Calculated properties

[G0W0@ωB97X-D3(BJ)//ωB97X-D3(BJ)] gaseous MoCpMe(CO)3, name: tricarbonyl(cyclopentadienyl)(methyl)molybdenum (remark: not checked against measurements): binding energy of occupied level 1 counted down from the HOMO, degenerate levels counted once = 7.7 eV, binding energy of occupied level 2 counted down from the HOMO, degenerate levels counted once = 9.3 eV, binding energy of occupied level 3 counted down from the HOMO, degenerate levels counted once = 9.8 eV, binding energy of occupied level 4 counted down from the HOMO, degenerate levels counted once = 10.1 eV, binding energy of occupied level 5 counted down from the HOMO, degenerate levels counted once = 13.0 eV, binding energy of occupied level 6 counted down from the HOMO, degenerate levels counted once = 13.7 eV
[ωB97M-V/SMD//B3LYP-D4] the second transition state in the aqueous cleavage of the Si-Ge bond of Si(GeH3)(OH)2-GeH3 (a cluster model of SiGe) by HF2⁻, 6 further explicit waters, etchant at 1 mol/L, associative path; at this point: Si-Ge breaks: Wiberg bond index of the Si–Ge bond to the leaving group = 0.33, net atomic charge of the silicon centre from intrinsic atomic orbitals = 1.49 e, IAO charge q(Ge) of the leaving atom = -0.27 e
[HSE06] hexagonal La2O3 in P-3m1, interstitial O, net spin 0 μB at charge 0 and 1 μB at charge -1, in a metastable form at charge -1 (remark: one charge is never the lowest (negative U); the host also self-traps holes; such energies were too low in their lab check): vertical emission energy for recombination of a valence band hole with the defect in charge state -1 = 3.94 eV
[r2SCAN] corundum (aluminum oxide), pair made of Mg incorporated on the Al sublattice and Zn incorporated on the Al sublattice (Mg_{Al}–Zn_{Al}), most stable geometry for each charge state (remark: not checked against measurements): Ω_rel for q = +1 with E_F at the valence-band maximum = 8.5 Å³, trace of the relaxation volume tensor for q = +1, E_F at the CBM = 16.4 Å³
[ωB97X-D3(BJ)] the reactant complex of the gas-phase ligand exchange Ru(EtCp)(dmpd) + AlCl3 → Ru(EtCp)Cl + Al(dmpd)Cl2, singlet; dmpd: 2,4-dimethylpentadienyl: Al–C separation for the bond created by the reaction = 2.64 Å, Al–C Mayer BO (bond made in the reaction) = 0.28
[HSE06 on r²SCAN geometries] extra Y atom in organosilicate glass (SiCOH) with one methyl group to three Si, in the 0 charge state, mean over the most stable site of each cell (remark: not checked against measurements; the glass is a bond-switching model): solution energy referenced to the isolated Y atom = -3.32 eV
[RPBE//r²SCAN+rVV10] clean (2×2)-reconstructed InN(0001) with indium adatoms, reaction B(C2H5)3(g) → B(C2H5)2* + C2H5* (dissociative adsorption; B(C2H5)2 goes to the In adatom and C2H5 to the In rest atom) at an adatom and the nearest rest atom (bare In and bare In), 1.30 nm² surface cell (remark: not checked against measurements; its electronic state is in doubt; the path was followed in a higher electronic state; the surface has already gained unpaired spins): adsorption energy before reaction (negative if bound) = 0.47 eV
[r2SCAN] AlN in the P63mc structure containing 6.7×10²⁰ tellurium impurities per cubic centimeter on 1.39% of the nitrogen lattice positions, periodic neutral doping, host r2SCAN lattice, single mirror plane at the site, without spin-orbit coupling (remark: not checked against measurements; the valence band edge is ill-defined): calculated mean energy of the minority-spin Te p level in the gap above the valence band edge = 0.55 eV, calculated E − E_V at the bottom of the minority-spin Te p gap level = 0.34 eV, calculated E_top(Te p, minority spin, in gap) − E_VBM = 0.76 eV, electron filling of the spin-minority Te p-derived gap level = 100 %, Te character of the minority-spin Te p level in the band gap = 39 %